Compound  Symmetry  Method  Result
BaSrAu4O4  I-4m2  r2SCAN+D3(BJ)-ATM  hole effective mass (harmonic mean over directions) 0.396 m0; maximum zone-centre phonon frequency ω_max of the modelled cell 549.6 cm-1
Ta3Si4  I4/mmm  WC  density of electronic states g(E) within roughly 0.2 eV on either side of the Fermi level 0.416 states/eV per atom